{"formula": "c-silicon", "case": "pair made of bismuth at a substitutional site and a silicon interstitial, q = +1", "xc": "r²SCAN", "remark": "such values missed their lab check; one k-point can split like atoms by about 0.3 eV; the frozen core may make Si's shifts 10 to 20% too large", "initial-state Si 2p core-level binding energy shift relative to the pristine crystal for an atom 3.6 Å from the defect center (2nd highest value among 3 inequivalent site types at that distance) [eV]": 0.57, "initial-state Si 2p core-level binding-energy shift relative to the perfect crystal (single atom 3.6 Å from the defect center, highest value among 3 inequivalent sites at that distance) [eV]": 0.64, "Si 2p ΔBE (initial state, defective minus perfect crystal, 2-atom average at 4.0 Å from the defect center) [eV]": 0.60, "mean Si 2p BE shift vs. defect-free bulk in the initial-state approximation (2 atoms 4.1 Å from the defect centre, lower-valued of 2 groups at this distance) [eV]": 0.36, "initial-state chemical shift of the silicon 2p binding energy, referenced to the perfect lattice, for the atom with the higher value of 2 distinct kinds lying 4.1 Å from the centre of the defect [eV]": 0.44, "initial-state Si 2p BE shift vs. pristine bulk (one atom, 4.3 Å from defect center) [eV]": 0.37}